α-cristobalite SiO2(101) with 4.9 single silanols per nm², band of the Si-O stretch of OH bonded to Si (mixed with the motion of the slab's own bonds; 2 modes per cell) at the reacting site after the step O-H* + HfBr4 → O-HfBr3* + HBr, 1.6 nm² cell by rev-vdW-DF2 (remark: the product may have lower forms) => mean bond distance of the stretching bonds 1.640 angstrom
Si(100)-(2×1), with one OH and one H on each dimer, and every OH on the same side of the row, band of the symmetric Si-C stretch of CH3 bonded to Si (mixed with the symmetric Si-O stretch of O bonded to two Si; rock of CH3 bonded to Si; one mode per cell) at the reacting site after the step O-H* + SiMe3(NMe2) → O-SiMe3* + HNMe2, 1.2 nm² cell by r2SCAN+rVV10 (remark: the product may have lower forms) => mean bond distance of the stretching bonds 1.860 angstrom, Cartesian harmonic force constant k coupling the two atoms along their bond 15.3 eV/Å², proportion of the band due to the named motion 47 %